First-principles data

LAK on r²SCAN geometries gives an O atom (bonded to 1 In, 1 Ga and 1 Zn; 3.92 Å from the defect) at interstitial H (charge -1; as H on metal; nearest metals Ga at 1.6 Å, Zn at 1.8 Å, Ga at 2.9 Å, In at 3.0 Å and Ga at 3.2 Å) in amorphous InGaZnO4 (a-InGaZnO4) (remark: such values missed their lab check; a learned potential made the glass; usually not the lowest form at this charge) a nuclear quadrupole coupling constant C_Q of ¹⁷O of 5.16 MHz.